1. reaction MoCp2Cl2* → Mo(cyclo[CCHCHCHCH])CpCl2* + H* on Mo(110) precovered with 3.4 C2H5 per nm², 1.75 nm² cell: RPBE//rev-vdW-DF2 (remark: further bonds break past the saddle) transition-state energy relative to that on the clean surface, both referenced to the gas phase 0.93 eV